{"formula": "Ag4 Mg1 Ti1", "sg": "Cmmm, orthorhombic", "xc": "PET-OMAD-S (machine-learned potential)", "remark": "without LO-TO splitting", "highest Γ-point phonon frequency [cm-1]": 253}